[MACE-MPA-0 (machine-learned potential)] tetragonal Mn6ZnInC2 in P4/mmm, No. 123: shear modulus (Hill average) = 83.99 GPa, Young's modulus (Hill average) = 212.0 GPa, elastic constant C11 = 261.0 GPa, elastic constant C12 = 93.44 GPa, elastic constant C13 = 91.83 GPa, elastic constant C33 = 258.8 GPa
[PET-OMat-S (machine-learned potential)] tetragonal Nb5S4 in I4/m, No. 87: shear modulus (Hill average) = 76.86 GPa, Young's modulus (Hill average) = 194.5 GPa, elastic constant C11 = 215.5 GPa, elastic constant C12 = 112.5 GPa, elastic constant C13 = 83.80 GPa, elastic constant C33 = 253.3 GPa
[DFT-PBEsol] YScInN3 in P3m1: shear modulus (Hill average) = 106.0 GPa, Young's modulus (Hill average) = 267.0 GPa, elastic constant C11 = 355.2 GPa, elastic constant C12 = 112.6 GPa, elastic constant C13 = 97.65 GPa
[GFN1-xTB (tight binding)] rocksalt indium mononitride in Fm-3m, No. 225: shear modulus (Hill average) = 73.14 GPa, Young's modulus (Hill average) = 183.9 GPa, elastic constant C11 = 292.7 GPa, elastic constant C12 = 42.94 GPa, elastic constant C44 = 50.34 GPa
[EAM (force field)] tetragonal PbCu2 in I4/mmm, No. 139: shear modulus (Hill average) = 22.47 GPa, Young's modulus (Hill average) = 61.91 GPa, elastic constant C11 = 107.7 GPa, elastic constant C12 = 72.23 GPa, elastic constant C13 = 73.44 GPa, elastic constant C33 = 106.0 GPa
[rVV10] triclinic PdPtTe4O10 in P-1, No. 2: shear modulus (Hill average) = 27.67 GPa, Young's modulus (Hill average) = 69.06 GPa, Poisson's ratio (Hill average) = 0.248
[PET-MAD-S 1.6 (machine-learned potential)] rhombohedral ZrTi2MoN4 in R3m, No. 160: shear modulus (Hill average) = 110.1 GPa, Young's modulus (Hill average) = 287.0 GPa, elastic constant C11 = 358.9 GPa, elastic constant C12 = 134.2 GPa, elastic constant C13 = 216.3 GPa, elastic constant C33 = 361.2 GPa
[PET-MAD-S 1.6 (machine-learned potential)] orthorhombic Hf2W in Cmmm, No. 65: shear modulus (Hill average) = 32.69 GPa, Young's modulus (Hill average) = 89.59 GPa, Poisson's ratio (Hill average) = 0.370, longitudinal speed of sound in a polycrystal = 3.231 km/s, transverse speed of sound in a polycrystal = 1.466 km/s, elastic Debye temperature = 182.2 K
[DFT-PBEsol] orthorhombic ordered Cd0.2Hg0.8S in Imm2, No. 44: shear modulus (Hill average) = 16.10 GPa, Young's modulus (Hill average) = 44.36 GPa, Poisson's ratio (Hill average) = 0.378, longitudinal speed of sound in a polycrystal = 3.412 km/s, transverse speed of sound in a polycrystal = 1.513 km/s, elastic Debye temperature = 173.0 K
[DFT-r2SCAN] trigonal In2AlP2As in P3m1, No. 156: shear modulus (Hill average) = 37.16 GPa, Young's modulus (Hill average) = 94.88 GPa, elastic constant C11 = 126.2 GPa, elastic constant C12 = 45.36 GPa, elastic constant C13 = 38.27 GPa
[SevenNet-l3i5 (machine-learned potential)] rhombohedral ordered Ga0.5Al1.5S3 in R-3, No. 148: shear modulus (Hill average) = 34.18 GPa, Young's modulus (Hill average) = 88.23 GPa, elastic constant C11 = 146.2 GPa, elastic constant C12 = 54.75 GPa, elastic constant C13 = 31.73 GPa, elastic constant C33 = 113.9 GPa
[PET-OMat-S (machine-learned potential)] monoclinic CdHg5S6 in C2, No. 5: shear modulus (Hill average) = 9.16 GPa, Young's modulus (Hill average) = 22.55 GPa, Poisson's ratio (Hill average) = 0.231, longitudinal speed of sound in a polycrystal = 1.946 km/s, transverse speed of sound in a polycrystal = 1.151 km/s, elastic Debye temperature = 127.8 K
[DFT (LDA)] trigonal magnesium germanium nitride in P3m1, No. 156: shear modulus (Hill average) = 70.97 GPa, Young's modulus (Hill average) = 181.8 GPa, elastic constant C11 = 250.8 GPa, elastic constant C12 = 97.16 GPa, elastic constant C13 = 66.04 GPa
[PET-OMat-S (machine-learned potential)] trigonal HfNbCN in P3m1, No. 156: shear modulus (Hill average) = 113.5 GPa, Young's modulus (Hill average) = 295.0 GPa, elastic constant C11 = 428.4 GPa, elastic constant C12 = 153.6 GPa, elastic constant C13 = 112.1 GPa, elastic constant C33 = 613.0 GPa
[PET-OMat-S (machine-learned potential)] cubic titanium in Fm-3m, No. 225: shear modulus (Hill average) = 34.30 GPa, Young's modulus (Hill average) = 90.76 GPa, elastic constant C11 = 116.1 GPa, elastic constant C12 = 70.16 GPa, elastic constant C44 = 44.89 GPa [experimental value: Ti (P63/mmc): shear modulus 43.8 GPa (293 K, isotropic aggregate); Ti (hcp, P63/mmc): Young's modulus 106 GPa]
[PET-MAD-S 1.6 (machine-learned potential)] Ga6SbBi5 in Cm: shear modulus (Hill average) = 24.93 GPa, Young's modulus (Hill average) = 62.73 GPa, Poisson's ratio (Hill average) = 0.258, longitudinal speed of sound in a polycrystal = 3.318 km/s, transverse speed of sound in a polycrystal = 1.895 km/s, elastic Debye temperature = 198.3 K